compound & space group & theory & atomic volume [Å^3/atom] \\
\hline
SrTlInGa2 & I-4m2 & r²SCAN & 25 \\
PaRu2Ga & P4/mmm & r²SCAN & 17 \\